Compound, Space group, System, Theory, Remark, Result, experiment
NbSnTiS6, "P3m1, #156", -, DFT-LDA, doubtful: it includes the strain energy of another functional's geometry, ΔHf -1.12 eV atom⁻¹, -
In3TeSeS, "Cm, #8", -1% biaxial strain in the (100) plane, PBE+D3(BJ), -, cell volume per atom 30.2 Å3/atom, -
AlScCu2O4, "C2/m, #12", on the lattice of Cu2InAlO4, GGA-PBE, -, calculated band-gap energy 1.77 eV, -
Al2Mg, "Cmcm, #63", -, r2SCAN meta-GGA, -, average DOS within approximately ±0.4 eV of the Fermi level 0.380 states/eV per atom; energy relative to the I4/mmm ordering -0.749 meV/atom, -
LaAs (lanthanum arsenide), "F-43m, #216", -, DFT-LDA, -, calculated band-gap energy 1.23 eV, -
Sn2AuPd2Cu, "P-3m1, #164", at 5 GPa, GGA-PBE, -, cell volume per atom 17.0 Å3/atom, -
Ge3Hf3N8, R-3m, -, SevenNet-l3i5 (machine-learned potential), -, elastic stiffness coefficient c44 91.69 GPa; isotropic Poisson ratio (VRH) 0.263; longitudinal sound velocity vl (polycrystalline) 6.109 km/s; shear sound speed (polycrystalline) 3.462 km/s; Debye temperature ΘD from the average sound velocity 501.7 K, -
PdO2 (palladium dioxide), "Fm-3m, #225", -, DFT-LDA, doubtful: it includes the strain energy of another functional's geometry, relative energy (rutile phase = 0) 242.7 meV/atom, -
Al4Sb3Bi, "P-4m2, #115", -, r2SCAN meta-GGA, -, calculated band-gap energy 1.28 eV, -
AuKH2O2, "Pm, #6", -, SevenNet-0 (machine-learned potential), -, shear modulus (VRH average) 10.46 GPa; isotropic Young's modulus in the Voigt–Reuss–Hill (VRH) scheme 28.19 GPa, -
Sb4SeTe5, "Cm, #8", -, r2SCAN+D3(BJ), -, ΔHf -0.12 eV atom⁻¹, -
TaTi7SiC3, "Cm, #8", +4.5% shear strain between [001] and [010], GGA-PBE, -, avg. NN distance rNN 2.135 Å; d_min(Ta–first shell) 2.124 Å; maximum first-shell bond length around tantalum 2.141 Å, -
Ta2YLuO8, "C2, #5", -, GGA-PBEsol, -, harmonic average of the effective mass of holes over crystal directions 1.820 m_e, -
LuAlN2, I41/amd, -, revPBE, doubtful: it includes the strain energy of another functional's geometry, ΔHf -1.08 eV atom⁻¹, -
Ge3C, R3m, -, GFN1-xTB (tight binding), -, Debye temperature ΘD from the average sound velocity 297.3 K, -
NaTaO3 (sodium tantalum oxide), "Amm2, #38", -, GGA-PBE, -, calculated band-gap energy 2.34 eV, "NaTaO3 (phase not stated): band gap = 4.0 eV (powder, NiO-loaded photocatalyst)"
PtSSe, -, sheet, GFN1-xTB (tight binding), -, calculated direct band gap 1.374 eV, -
MoTi3Si8, "C222, #21", -, GGA-PBEsol, -, cell volume per atom 13.7 Å3/atom, -
Ag6STeCl2, "C2, #5", -, HSE06@PBE, -, calculated band-gap energy 1.41 eV, -
SiS2 (silicon disulfide), "P6_222, #180", -, GLLB-SC, -, calculated band-gap energy 3.78 eV, -
Sn4Cu3Au, "C2/m, #12", +1.6% biaxial strain in the (001) plane, GGA-PBE, -, "average DOS within approximately ±0.2 eV of the Fermi level 0.351 states/eV per atom; strain energy per atom 4.121 meV/atom; average in-plane normal stress (+ tensile, − compressive) 1.853 GPa", -
xenotime-type scandium orthophosphate, -, +1.5% uniaxial strain along [110], GGA-PBEsol, -, mean ε_trans -0.514 %, -
BaCaZr2O6, Fm-3m, -, PBE0@PBE, -, calculated direct band gap 5.843 eV, -
Sn4P3 (tetratin triphosphide), "R-3m, #166", -0.75% uniaxial strain along [11-20], GGA-PBE, -, lattice parameter a 4.013 Å; c-axis length 36.07 Å; D_calc 5.652 g/cm³; avg. NN distance rNN 2.731 Å; d_min(Sn–first shell) 2.684 Å; maximum first-shell bond length around tin 2.978 Å, "unstrained Sn4P3 (As3Sn4 type, R-3m): a = 3.968, c = 35.331 Å (X-ray diffraction), density = 5.87 g/cm³ (X-ray diffraction)"